optB86b-vdW gives Sr3Ir (Pnma) a volume per atom of 34.1 Å³/atom.
HSEsol predicts that Cd8Si9Sb15 (C2, monoclinic) (spin polarization neglected) has a volume per atom of 28.8 Å³/atom.
DFT-HSE06 gives Mg3UN4 (P2/c, monoclinic) a volume per atom of 11.5 Å³/atom.
r²SCAN+rVV10 gives Bi3SbSe6 (R-3m, rhombohedral) a volume per atom of 28.6 Å³/atom.
DFT-r2SCAN gives HfTi2C (Cmmm, orthorhombic) a volume per atom of 15.6 Å³/atom.
DFT-r2SCAN gives Cs3BAs2 (C2/c, monoclinic) a volume per atom of 36.4 Å³/atom.
DFT-r2SCAN gives Nd2AlGe2As4 (C2/m, monoclinic) a volume per atom of 23.1 Å³/atom.
DFT-r2SCAN gives LiMg14AlO16 (P4/mmm, tetragonal) a volume per atom of 9.2 Å³/atom.